First-principles data

HfRh2Pt in P4/mmm by r²SCAN => hafnium 5d occupation number per atom 2.9, mean energy of the filled hafnium 5d states measured from the Fermi level -3.16 eV, rhodium 4d occupation number per atom 8.2, mean energy of the filled rhodium 4d states measured from the Fermi level -2.63 eV, platinum 5d occupation number per atom 8.8, mean energy of the filled platinum 5d states measured from the Fermi level -3.83 eV
Sr₂ZnSbAs in P2₁/m by r2SCAN+rVV10 => arsenic 4s occupation number per atom 1.8, barycentre of the filled part of the As 4s band referenced to the valence band edge E_v -10.21 eV, arsenic 4p occupation number per atom 4.9, barycentre of the filled part of the As 4p band referenced to the valence band edge E_v -1.77 eV
Y₃Zn₄Si₄ in Immm by r²SCAN => yttrium 4d occupation number per atom 2.4, mean energy of the filled yttrium 4d states measured from the Fermi level -2.56 eV, zinc 3d occupation number per atom 9.9, mean energy of the filled zinc 3d states measured from the Fermi level -8.14 eV, silicon 3p occupation number per atom 3.6, mean energy of the filled silicon 3p states measured from the Fermi level -3.50 eV
Pd₇Pt₂Ga₂ in Imm2 by r²SCAN => gallium 4p occupation number per atom 2.0, mean energy of the filled gallium 4p states measured from the Fermi level -3.79 eV
Mg₄In₂Bi in I4̄2d by r²SCAN => indium 5s occupation number per atom 1.7, mean energy of the filled indium 5s states measured from the Fermi level -5.39 eV, indium 5p occupation number per atom 3.0, mean energy of the filled indium 5p states measured from the Fermi level -2.23 eV, bismuth 6s occupation number per atom 1.9, mean energy of the filled bismuth 6s states measured from the Fermi level -11.27 eV
Zr₅Ga₂Sn₂ in Cmce by r²SCAN => tin 5s occupation number per atom 1.4, mean energy of the filled tin 5s states measured from the Fermi level -7.61 eV, tin 5p occupation number per atom 3.0, mean energy of the filled tin 5p states measured from the Fermi level -2.34 eV
LiCuCO₃ in Ibca by r²SCAN => copper 3d occupation number per atom 9.7, barycentre of the filled part of the Cu 3d band referenced to the valence band edge E_v -1.59 eV, carbon 2p occupation number per atom 1.4, barycentre of the filled part of the C 2p band referenced to the valence band edge E_v -7.97 eV, oxygen 2p occupation number per atom 4.9, barycentre of the filled part of the O 2p band referenced to the valence band edge E_v -5.32 eV
ZrIrSn in F4̄3m by r²SCAN => tin 5p occupation number per atom 2.9, mean energy of the filled tin 5p states measured from the Fermi level -2.60 eV
ordered YPd₂In₀.₅Ga₁.₅ in P4̄m2 by r²SCAN => yttrium 4d occupation number per atom 1.8, mean energy of the filled yttrium 4d states measured from the Fermi level -2.45 eV, palladium 4d occupation number per atom 9.3, mean energy of the filled palladium 4d states measured from the Fermi level -3.55 eV, indium 5s occupation number per atom 1.0, mean energy of the filled indium 5s states measured from the Fermi level -6.12 eV
C₁₆H₁₂Cl₃FeN₂O₂ in P1̄ by r2SCAN+rVV10 => carbon 2p occupation number per atom 2.7, barycentre of the filled part of the C 2p band referenced to the valence band edge E_v -5.41 eV, oxygen 2p occupation number per atom 4.8, barycentre of the filled part of the O 2p band referenced to the valence band edge E_v -4.30 eV, chlorine 3p occupation number per atom 5.3, barycentre of the filled part of the Cl 3p band referenced to the valence band edge E_v -2.89 eV
Y₂Ir₄Ga₃Ge in P4̄m2 by r²SCAN => yttrium 4d occupation number per atom 1.8, mean energy of the filled yttrium 4d states measured from the Fermi level -2.90 eV, iridium 5d occupation number per atom 8.1, mean energy of the filled iridium 5d states measured from the Fermi level -2.80 eV, gallium 4s occupation number per atom 1.1, mean energy of the filled gallium 4s states measured from the Fermi level -7.36 eV
Ni₂MnSnO₆ in R3 by r2SCAN+U => tin 5p occupation number per atom 0.9, barycentre of the filled part of the Sn 5p band referenced to the valence band edge E_v -4.92 eV, oxygen 2p occupation number per atom 5.1, barycentre of the filled part of the O 2p band referenced to the valence band edge E_v -3.25 eV